We ran ωB97M-V/SMD//B3LYP-D4 on the first intermediate in the aqueous cleavage of the Si-O bond of Si(OH)3-OSi(OH)2F (a cluster model of SiO2) by H3PO4 (3 further explicit waters, etchant at 1 mol/L, associative path; at this point: adduct) and found that its Si-O WBO (bond to leaving group) is 0.67, its charge of the central Si in Knizia's intrinsic atomic orbital scheme is 1.90 e and its IAO partial charge of the leaving oxygen atom is -1.02 e.
We ran ωB97M-V/SMD//B3LYP-D4 on the intermediate in the aqueous cleavage of the Si-O bond of Si(OSiH₃)F₂-OSiH₃ (a cluster model of SiO₂) by acid hydrolysis with H₃O⁺ (no further explicit waters, etchant at 1 mol/L, associative path; at this point: adduct) and found that its Si-O WBO (bond to leaving group) is 0.44, its charge of the central Si in Knizia's intrinsic atomic orbital scheme is 2.04 e and its IAO partial charge of the leaving oxygen atom is -0.80 e.
When the first transition state in the aqueous cleavage of the Si-O bond of Si(CH2OH)(OH)2-OSiH3 (a cluster model of a low-k film or a silane's monolayer) by OH⁻ (3 further explicit waters, etchant at 1 mol/L, associative path; at this point: Si-O forms and H transfer) is calculated with ωB97M-V/SMD//B3LYP-D4, the Si-O WBO (bond to leaving group) is 0.64, the charge of the central Si in Knizia's intrinsic atomic orbital scheme is 1.76 e, the IAO partial charge of the leaving oxygen atom is -1.03 e and the Wiberg bond index of the forming Si–O bond is 0.21.
When the second intermediate in the aqueous cleavage of the Si-O bond of Si(OH)₂F-OSi(OH)₃ (a cluster model of SiO₂) by acid hydrolysis with H₃O⁺ (2 further explicit waters, etchant at 1 mol/L, associative path; at this point: adduct) is calculated with ωB97M-V/SMD//B3LYP-D4, the Si-O WBO (bond to leaving group) is 0.41, the charge of the central Si in Knizia's intrinsic atomic orbital scheme is 1.96 e and the IAO partial charge of the leaving oxygen atom is -0.87 e.
We ran ωB97M-V/SMD//B3LYP-D4 on the first intermediate in the aqueous cleavage of the Si-O bond of SiF₃-OSi(OH)₃ (a cluster model of SiO₂) by acid hydrolysis with H₃O⁺ (6 further explicit waters, etchant at 1 mol/L, associative path; at this point: adduct) and found that its Si-O WBO (bond to leaving group) is 0.67, its charge of the central Si in Knizia's intrinsic atomic orbital scheme is 2.01 e and its IAO partial charge of the leaving oxygen atom is -1.02 e.
We ran ωB97M-V/SMD//B3LYP-D4 on the first transition state in the aqueous cleavage of the Si-O bond of SiF3-OTi(OH)3 (a cluster model of a silicate of Ti) by HF (3 further explicit waters, etchant at 1 mol/L, associative path; at this point: Si-F forms) and found that its Si-O WBO (bond to leaving group) is 0.85, its charge of the central Si in Knizia's intrinsic atomic orbital scheme is 2.08 e, its IAO partial charge of the leaving oxygen atom is -0.92 e and its Wiberg bond index of the forming Si–F bond is 0.10.
When the third transition state in the aqueous cleavage of the Si-O bond of Si(OSiH3)F2-OSiH3 (a cluster model of SiO2) by H3PO4 (6 further explicit waters, etchant at 1 mol/L, associative path; at this point: Si-O breaks) is calculated with ωB97M-V/SMD//B3LYP-D4, the Si-O WBO (bond to leaving group) is 0.25, the charge of the central Si in Knizia's intrinsic atomic orbital scheme is 2.00 e and the IAO partial charge of the leaving oxygen atom is -0.85 e.
When the second transition state for Si–O bond cleavage by aqueous F⁻ in the SiO₂ cluster model Si(OH)₂F-OSi(OH)₃ (4 further explicit waters, etchant at 1 mol/L, associative path; at this point: Si-O breaks) is calculated with ωB97M-V/SMD//B3LYP-D4, the Si-O WBO (bond to leaving group) is 0.14, the charge of the central Si in Knizia's intrinsic atomic orbital scheme is 2.01 e and the IAO partial charge of the leaving oxygen atom is -1.04 e.
When the first intermediate in the aqueous cleavage of the Si-O bond of SiH(OSiH3)2-OSiH3 (a cluster model of hydrogen silsesquioxane) by HF2⁻ (3 further explicit waters, etchant at 1 mol/L, associative path; at this point: adduct) is calculated with ωB97M-V/SMD//B3LYP-D4, the Si-O WBO (bond to leaving group) is 0.55, the charge of the central Si in Knizia's intrinsic atomic orbital scheme is 1.63 e, the IAO partial charge of the leaving oxygen atom is -1.01 e and the Wiberg index of the Si–F bond just formed is 0.41.
When the second intermediate in Si–O bond cleavage of Si(OH)F₂-OSiH₃ (SiO₂ cluster model) by HF in water (6 further explicit waters, etchant at 1 mol/L, associative path; at this point: adduct) is calculated with ωB97M-V/SMD//B3LYP-D4, the Si-O WBO (bond to leaving group) is 0.42, the charge of the central Si in Knizia's intrinsic atomic orbital scheme is 2.02 e and the IAO partial charge of the leaving oxygen atom is -0.87 e.
When the first intermediate in the aqueous cleavage of the Si-O bond of Si(OH)2F-OSiH3 (a cluster model of SiO2) by HF (2 further explicit waters, etchant at 1 mol/L, associative path; at this point: adduct) is calculated with ωB97M-V/SMD//B3LYP-D4, the Si-O WBO (bond to leaving group) is 0.69, the charge of the central Si in Knizia's intrinsic atomic orbital scheme is 1.96 e and the IAO partial charge of the leaving oxygen atom is -1.02 e.
When the first transition state in the aqueous cleavage of the Si-O bond of Si(OSiH3)2(O⁻)-OSiH3 (a cluster model of SiO2 in an alkali) by OH⁻ (3 further explicit waters, etchant at 1 mol/L, associative path; at this point: Si-O forms and H transfer) is calculated with ωB97M-V/SMD//B3LYP-D4 (remark: continuum solvation is poor at so high a charge), the Si-O WBO (bond to leaving group) is 0.66, the charge of the central Si in Knizia's intrinsic atomic orbital scheme is 1.81 e, the IAO partial charge of the leaving oxygen atom is -1.02 e and the Wiberg bond index of the forming Si–O bond is 0.27.
We ran ωB97M-V/SMD//B3LYP-D4 on the intermediate in the aqueous cleavage of the Si-O bond of Si(OH)2F-OSiH3 (a cluster model of SiO2) by F⁻ (4 further explicit waters, etchant at 1 mol/L, associative path; at this point: adduct) and found that its Si-O WBO (bond to leaving group) is 0.67, its charge of the central Si in Knizia's intrinsic atomic orbital scheme is 1.95 e and its IAO partial charge of the leaving oxygen atom is -1.03 e.
We ran ωB97M-V/SMD//B3LYP-D4 on TS3 for Si–O cleavage by H₃PO₄ in the SiO₂ cluster model Si(OH)₂F-OSiH₃ in aqueous solution (6 further explicit waters, etchant at 1 mol/L, associative path; at this point: Si-O breaks) and found that its Si-O WBO (bond to leaving group) is 0.18, its charge of the central Si in Knizia's intrinsic atomic orbital scheme is 1.96 e and its IAO partial charge of the leaving oxygen atom is -0.88 e.
When the second transition state in the aqueous cleavage of the Si-O bond of SiF3-OZr(OH)3 (a cluster model of a silicate of Zr) by water (helped by H3PO4) (3 further explicit waters, etchant at 1 mol/L, associative path; at this point: H transfer) is calculated with ωB97M-V/SMD//B3LYP-D4, the Si-O WBO (bond to leaving group) is 0.67, the charge of the central Si in Knizia's intrinsic atomic orbital scheme is 1.99 e and the IAO partial charge of the leaving oxygen atom is -0.91 e.
We ran ωB97M-V/SMD//B3LYP-D4 on the first intermediate in the aqueous cleavage of the Si-O bond of SiF3-OGa(OH)2(H2O) (a cluster model of a silicate of Ga) by HF with H3O⁺ (3 further explicit waters, etchant at 1 mol/L, its parts already together, associative path; at this point: adduct) and found that its Si-O WBO (bond to leaving group) is 0.80, its charge of the central Si in Knizia's intrinsic atomic orbital scheme is 2.02 e and its IAO partial charge of the leaving oxygen atom is -1.03 e.
We ran ωB97M-V/SMD//B3LYP-D4 on the intermediate in the aqueous cleavage of the Si-O bond of Si(CH3)2-O in the ring Si(CH3)2O(SiH2O) (a cluster model of a low-k organosilicate) by water (helped by H3PO4) (3 further explicit waters, etchant at 1 mol/L, associative path; at this point: adduct) and found that its Si-O WBO (bond to leaving group) is 0.62, its charge of the central Si in Knizia's intrinsic atomic orbital scheme is 1.65 e and its IAO partial charge of the leaving oxygen atom is -0.97 e.
When the second transition state in the aqueous cleavage of the Si-O bond of Si(OH)3-OSi(NH2)3 (a cluster model of silicon oxynitride) by HF with H3O⁺ (3 further explicit waters, etchant at 1 mol/L, its parts already together, associative path; at this point: Si-O breaks and H transfer) is calculated with ωB97M-V/SMD//B3LYP-D4, the Si-O WBO (bond to leaving group) is 0.28, the charge of the central Si in Knizia's intrinsic atomic orbital scheme is 1.93 e and the IAO partial charge of the leaving oxygen atom is -0.92 e.